Crystal & Space group & Method & ΔE$_f$ [eV per atom] \\
\hline
TiCuZnSn & Pmmm, #47 & GGA-PBEsol & -0.2 \\